Simulation summary

Within GGA-PBEsol, Al6NAs5 (R3) is found to have a bulk modulus of 82 GPa.
Ag5Cu3 (Amm2) was studied in EAM (force field), where its bulk modulus equals 114 GPa.